Simulation summary

compound	space group	method	shear modulus [GPa]	E-modulus [GPa]	Poisson ratio	ρ_calc [g cm⁻³]	bulk modulus of elasticity [GPa]	elastic anisotropy (universal index)
Sc4TeSe2	Cmcm	r²SCAN	31.7	84.0	0.32	4.97	79.1	0.81
Ru2RhGa3	Cmmm, no. 65	r²SCAN	104	271	0.30	10.6	222	0.02